## CeAmCl6 (No. 174)
r2SCAN+U results
formation energy relative to the convex hull: 1 meV atom⁻¹
mass per unit volume: 4.78 g cm⁻³